Simulation summary

Compound & Case & Theory & Remark & Nuclear quadrupole coupling constant C_Q of ¹⁷O [MHz] \\
\hline
low-density amorphous InGaZnO$_4$ (5.24 g/cm³) & O atom (bonded to 3 In; 3.44 Å from the defect) at interstitial H (charge -1; as a hydroxyl; nearest metals Ga at 2.5 Å, In at 2.6 Å, In at 2.8 Å, In at 2.8 Å and In at 3.1 Å) & HSE06 on r²SCAN geometries & such values missed their lab check; a learned potential made the glass; metals trap two of the electrons, and in HSE06 such forms are almost never as stable as charge +1 & 5.63 \\